Simulation summary

Bi(0001) (R-3m)/CuAu₃(110) (Pm-3m) junction by r2SCAN+rVV10 => ideal work of separation (W_sep) 1.26 J/m2, shortest nearest-neighbour distance across the interface 2.86 Å, contact potential across the interface -0.874 eV
Imma SiB3(110) on Fm-3m ZrO2(111) by r2SCAN+rVV10 with HSE06 band edges => valence band offset E_v(film) − E_v(substrate) 3.06 eV, conduction band offset E_c(film) − E_c(substrate) 0.255 eV
ThGe(100) (Fm-3m)/Ni₃P(110) (I-4) junction by r2SCAN+rVV10 => ideal work of separation (W_sep) 2.50 J/m2, shortest nearest-neighbour distance across the interface 2.41 Å, contact potential across the interface -1.06 eV
Ge(111) with a FeGe overlayer by r2SCAN with HSE06 band edges => n-type Schottky barrier 0.546 eV, p-type Schottky barrier 0.106 eV
P63/m Ti3Se4(10-10) on P63/mmc MoS2(0001) by r2SCAN+rVV10 with HSE06 band edges (remark: this method failed a lab check: a barrier's change between two metals on one substrate) => n-type Schottky barrier 0.346 eV, p-type Schottky barrier 1.10 eV
ScTi₂N₂ (Immm) by r2SCAN => atomic volume 12 Å^3/atom
HfZrO₄(001) (P2₁) [ferroelectric hafnia (100)]/ZnO(10-10) (P6₃mc), fit 2 by r2SCAN+rVV10 with HSE06 band edges => valence band offset E_v(film) − E_v(substrate) -1.18 eV, conduction band offset E_c(film) − E_c(substrate) 2.02 eV
I-42m Cu2CdGeTe4(001) on I41/amd Mg2NF(001) by r2SCAN+rVV10 => ideal work of separation (W_sep) 0.906 J/m2, shortest nearest-neighbour distance across the interface 1.96 Å, potential step due to the interface dipole 1.15 eV
Re(0001) coating on X2 oxyorthosilicate-structured Y₂SiO₅(−111) by r2SCAN+rVV10 => equilibrium interfacial distance d_0 2.26 Å
NaNb₀.₅Sb₀.₅O₃/KTa₀.₅Nb₀.₅O₃ interface (substrate: SrTiO₃(001)) by a dielectric-dependent hybrid with spin–orbit coupling (remark: this method failed a lab check: barrier for electrons) => conduction band offset E_c(second layer) − E_c(first layer) -0.941 eV
Na₂Cd₃F₈ (R-3m) by DD-RSH-CAM with spin-orbit coupling => computed bandgap energy 10.0 eV
KAgO(110) (I4/mmm)/AlInN₂(110) (Pmc2₁) [wurtzite (10-10)] junction by r2SCAN+rVV10 => ideal work of separation (W_sep) 0.991 J/m2, shortest nearest-neighbour distance across the interface 2.30 Å, potential step due to the interface dipole -3.23 eV
Ge(001) with a Ti₅Si₃ overlayer by r2SCAN with HSE06 band edges => n-type Schottky barrier 0.549 eV, p-type Schottky barrier 0.104 eV
Ni on amorphous HfSiO4 by r2SCAN with HSE06 band edges (remark: a learned potential made the glass; doubtful) => p-type Schottky barrier 4.32 eV
GaAs(110) with a PtSi overlayer by r2SCAN with HSE06 band edges (remark: this method failed a lab check: a barrier's change between two contacts on one III–V crystal; this method failed a lab check: a barrier's change between two nitrides or other such compounds on Si or Ge) => n-type Schottky barrier 0.652 eV, p-type Schottky barrier 0.574 eV
NaH₃Se₂O₆ (P2₁/c) by HSE06 => computed bandgap energy 5.8 eV; vs lab value: optical gap = 4.95 eV (α, single crystal, 293 K, optical absorption edge)